Computed values

La2Sc2BiSb (lanthanum scandium bismuth antimonide) (I4mm), (100)-oriented surface, 6.8 Å film | DFT (r2SCAN) | mean nearest-neighbour (NN) spacing: 3.143 Å | slab thickness between the outermost nuclei: 4.784 Å | min. internuclear distance: 3.028 Å
LiMgH3 (lithium magnesium hydride) (R-3) | hybrid DFT (HSE06) | calculated lowest direct bandgap: 5.249 eV
RuIrCo3 (Imm2) | hybrid DFT (HSE06) | magnetic moment per atom: 1.7 μ_B/atom
ordered YCdAl0.25Ga0.75 (Imm2) | PET-OMat-S (machine-learned potential) | heat of formation: -0.5 eV atom⁻¹
Al2Ti8C3N3 (P3m1), niobium dopant on a titanium site (site 4 of 8), 4.17% Nb | TM | electronic density of states near the Fermi level (within about 0.4 eV): 0.399 states/eV per atom
BeAg2SnSe4 (beryllium silver tin selenide) (I-42m) | DFT (PBEsol) | V/N: 24 A^3/atom
wurtzite-derived Mg2PN3, antimony dopant on a magnesium site, 12.5% Sb | DFT (PBEsol) | net spin magnetic moment per cell: 1 μ_B | largest atomic spin magnetic moment: 0.174 μ_B
LiSrP (lithium strontium phosphide) (P-6m2), lutetium dopant on a strontium site, 1 in 8 | DFT (PBEsol) | calculated largest energy gap near the Fermi level: 0.530 eV | calculated gap between the highest occupied and lowest unoccupied levels: 0.000 eV